First-principles data

Task: estimate the r2SCAN result for Au₃BiTe₄ (space group I4/mmm, tetragonal) (in the In₃BiTe₄ lattice) (remark: doubtful).
Answer: mean density of states in a window of roughly ±0.2 eV centred on EF 0.666 states/eV per atom

Task: estimate the OFR2 result for As₂Sb₂Se₃Te₃ (space group Imm2, orthorhombic).
Answer: mean density of states in a window of roughly ±0.2 eV centred on EF 0.526 states/eV per atom